| compound | symmetry | case | theory | remark | substitution energy [eV] |
|---|---|---|---|---|---|
| LiAlO2 | P41212 | Sn substituting for Al, 1 in 8 | LDA | doubtful: it includes the strain energy of another functional's geometry | 5.95 |